Calculated properties

HSE run on ZnPS3, Ag substituting for Zn in a sheet, 1 in 6 finished: work function = 6.3 eV
TM run on rhombohedral CrNbCN [R3m, rhombohedral] (remark: doubtful: it includes the strain energy of another functional's geometry) finished: energy of formation = -0.6 eV/atom
r2SCAN+rVV10 run on tetragonal Nb₄Co₅Sb₅ [I4̄, tetragonal], neutral Sb-on-Co antisite defect (8-fold site), 28-atom cell, from the pure elements (remark: doubtful: it includes the strain energy of another functional's geometry) finished: defect formation energy = 6.4 eV
r²SCAN run on BaNiGa2 [R-3m], (11-20) surface, 10.4 Å film finished: work function = 3.0 eV